Computed values

When Pd4AuCuSn2 (Amm2) is calculated with WC, the theoretical electronic band gap is 0.00 eV.

We ran r2SCAN on α-IrV (remark: without LO-TO splitting) and found that its highest optical phonon frequency at Γ is 348 1/cm.